formula; space group; theory; heat of formation [eV per atom]
Pt2PdNiSi4; Pm; PET-OMat-S (machine-learned potential); -0.58